- KNaCdSnS4 (I-4), Au-for-Cd substitution (Au(Cd)), 1 in 4: LDA net magnetic moment of the simulation cell (spin only) 0.998 Bohr magnetons, highest spin magnetic moment among all atomic sites 0.278 Bohr magnetons